Simulation summary

When KAlSiO4 in I-4 is calculated with RPA@r²SCAN, the formation energy from the elements is -3.1 eV/atom. In the lab, KAlSiO4 (kaliophilite) shows a formation enthalpy of -2121.3 kJ/mol (298 K).